Simulation summary

Crystal	Space group	System	Functional	D(E) averaged from about 0.2 eV below to about 0.2 eV above EF [states/eV per atom]
Ni2GeSi	Pmc21	(010) surface, 11.5 Å film	DFT-PBE	0.503
Ag	-	(0001) film, about 14 Å thick	vdW-DF-C09	0.297